First-principles data

We ran ωB97M-V/C-PCM//B3LYP-D4 with no outer waters on complex formation in water (C2H4NO2⁻ + [Rh(H2O)6]³⁺ ⇌ [Rh(C2H4NO2)(H2O)4]²⁺ + 2 H2O) (ligand, in any protonation state: glycinate) (remark: the same calculation in ωB97M-V/SMD missed its lab check) and found that its log10 of the binding constant at 25 °C is 41.7. When an F atom (bonded to C, and to Ti of the surface; one of 2 alike) of intact adsorbed CF2 on pristine TiN (100) facet (adsorption density 0.86 nm⁻²) is calculated with RPBE ΔSCF on r²SCAN+rVV10 geometries (remark: its lab check passed, but had no case like this), the core-level F 1s binding energy (from the Fermi level, calibrated to one measured line) is 686.28 eV.